With TASK, we obtain for N_O near the a-HfO2/a-InGaZn4O7 interface (0.7 Å into the amorphous HfO2 from interface 2, at a site bonded to 3 Hf) (remark: one site in one model; a metastable level in HSE06; includes a wider rearrangement of the stack; not converged with the cell's size; the same calculation in HSE06 missed its lab check) a (+2/+1) charge transition level above the VBM of amorphous InGaZn4O7 of 0.87 eV.